1. cubic CsRb<sub>3</sub>Cd<sub>4</sub>Cl<sub>12</sub> (space group Im-3): HSE06 hybrid DFT calculated min. direct gap 3.45 eV, bandgap calculated with spin–orbit coupling (SOC) 3.44 eV
2. hexagonal W<sub>4</sub>Si<sub>8</sub>N<sub>16</sub>F (space group P6<sub>3</sub>/mmc): r2SCAN meta-GGA shear elastic modulus 107 GPa, Young's modulus 266 GPa
3. rhombohedral BiMg<sub>2</sub>ScO<sub>6</sub> (space group R3): HSE06 hybrid DFT calculated min. direct gap 3.28 eV
4. monoclinic hafnium tritelluride (space group P2<sub>1</sub>/m): r²SCAN+D4 shear elastic modulus 18 GPa, Young's modulus 44 GPa